SiC (No. 216), primary knock-on carbon atom, 4-fold coordinated by Si, 184 atoms in the cell, 0 K, knock-on direction ≈3° from [111] and 68° from an outward bond vector, Si atom 3.2 Å ahead and 1.6 Å off that line, one run with recoil energy 20.6 eV
functional: r2SCAN molecular dynamics
number of surviving C vacancies: 0.00
number of surviving Si vacancies: 0.00
number of surviving interstitials, off-site atoms and antisites: 1
N_repl (same-species replacements): 1
final PKA distance d_final from its starting site: 2.9 Å